{"compound": "shandite-type Ni3Sn2S2", "space_group": "R-3m", "system": "Sb substituting for Sn (8-fold site), 1 in 8", "method": "DFT-PBEsol", "substitution energy [eV]": 0.30}
{"compound": "CaSrC2As4", "space_group": "Pmmm", "system": "sodium-on-strontium substitution, 1 in 4", "method": "revPBE", "remark": "doubtful: it includes the strain energy of another functional's geometry", "substitution energy [eV]": 1.73}
{"compound": "Ti2Pb2P3F3", "space_group": "P2/m", "system": "carbon-on-phosphorus substitution (site 1 of 2), 1 in 9", "method": "PET-OMAD-S (machine-learned potential)", "substitution energy [eV]": 2.20}
{"compound": "SnCdSb2", "space_group": "R3m", "system": "bismuth-on-tin substitution, 1 in 7", "method": "DFT-PBEsol", "substitution energy [eV]": 0.51}